Simulation summary

amorphous InGaZnO4 of low density (4.75 g/cm³), O atom (neighbours Ga at 1.80 Å (which has 3 O), Ga at 1.86 Å (4 O), Zn at 2.01 Å (4 O); 2.18 Å from the defect) at an O vacancy (charge +2; the missing O was bonded to 1 In, 1 Ga and 1 Zn; nearest metals Zn at 1.9 Å, In at 2.2 Å, Ga at 2.5 Å, Ga at 3.2 Å and Ga at 3.3 Å), 1 eV broadening, energy scale calibrated to ZnO's measured peak by LAK with a full core hole on r²SCAN geometries (remark: not checked against measurements; a learned potential made the glass) => O K-edge XANES peak height (absolute cross section, peak 1 of 2) 1.13 Mb, O K-edge absorption cross section at the 2nd of 2 peaks 0.93 Mb